Calculated properties

HSE06 run on Ni2CuAl3 (P21/m, #11) finished: mean density of states in a window of roughly ±0.4 eV centred on EF = 0.219 states/eV per atom
HSE06 run on GdCoC (P42/mmc, #131), Y(Gd) defect, 25% Y finished: mean density of states in a window of roughly ±0.4 eV centred on EF = 0.319 states/eV per atom, spin polarisation near the Fermi level = -32.68 %, net spin magnetization integrated over the cell = 28.66 Bohr magnetons, maximum spin magnetic moment on a single atom = 6.978 Bohr magnetons
HISS run on Ca2AgSi3 (Fmmm, #69), Sn(Si) defect (site 2 of 2), 1 in 12 finished: mean density of states in a window of roughly ±0.4 eV centred on EF = 0.132 states/eV per atom
SCAN+rVV10 run on Sr4Zn3Si (Pmm2, #25) finished: mean density of states in a window of roughly ±0.4 eV centred on EF = 0.697 states/eV per atom
vdW-DF-C09 run on La4CuO7 (C2/m, #12), Ba(La) defect (8-fold site), 1 in 12 finished: mean density of states in a window of roughly ±0.4 eV centred on EF = 0.134 states/eV per atom
HSE06 run on Nb3Au2 (I4/mmm, #139), W(Nb) defect (next to 2 Au and 12 Nb), 3.7% W finished: mean density of states in a window of roughly ±0.4 eV centred on EF = 0.490 states/eV per atom
r2SCAN run on Ca2IrNi4Sb3 (C222, #21), Fe(Ni) defect (site 3 of 3), 1 in 12 finished: mean density of states in a window of roughly ±0.4 eV centred on EF = 0.701 states/eV per atom, spin polarisation near the Fermi level = -6.05 %, net spin magnetization integrated over the cell = 5.565 Bohr magnetons, maximum spin magnetic moment on a single atom = 2.789 Bohr magnetons
SG4 run on Ti3AgCu4 (Pmm2, #25) finished: mean density of states in a window of roughly ±0.4 eV centred on EF = 0.823 states/eV per atom
MS-B86bl run on Y2CrPt3Si4 (P-4m2), neutral Pt-on-Si antisite (site 1 of 3), 30-atom cell finished: mean density of states in a window of roughly ±0.4 eV centred on EF = 0.414 states/eV per atom, spin polarisation near the Fermi level = -3.01 %, net spin magnetization integrated over the cell = 8.292 Bohr magnetons, maximum spin magnetic moment on a single atom = 2.788 Bohr magnetons
r2SCAN run on CaTiSb2 (R3m), Ag substituting for Ca, 1 in 7 finished: mean density of states in a window of roughly ±0.4 eV centred on EF = 0.425 states/eV per atom
r2SCAN run on TiCu2Al (Fm-3m, #225), Au(Al) defect, 1 in 8 finished: mean density of states in a window of roughly ±0.4 eV centred on EF = 0.364 states/eV per atom
r2SCAN run on Ta3Nb5As3P5 (Cm, #8), neutral P(As) defect (site 2 of 3), 32-atom cell finished: mean density of states in a window of roughly ±0.4 eV centred on EF = 0.202 states/eV per atom
HSE06 run on Ba2IrBiN (P4/mmm, #123), Ru(Ir) defect, 1 in 6 finished: mean density of states in a window of roughly ±0.4 eV centred on EF = 0.270 states/eV per atom
PBEsol run on NbCo (Pmma) finished: mean density of states in a window of roughly ±0.4 eV centred on EF = 1.109 states/eV per atom
LDA run on HfZrSbAs (P-3m1, #164), Si(As) defect (next to 6 Zr), 1 in 8 finished: mean density of states in a window of roughly ±0.4 eV centred on EF = 0.356 states/eV per atom
PBEsol run on EuBi2O4Cl (P4/mmm, #123), neutral Va(Eu) defect, 32-atom cell finished: mean density of states in a window of roughly ±0.4 eV centred on EF = 0.583 states/eV per atom, spin polarisation near the Fermi level = 78.83 %, net spin magnetization integrated over the cell = 15 Bohr magnetons, maximum spin magnetic moment on a single atom = 5.878 Bohr magnetons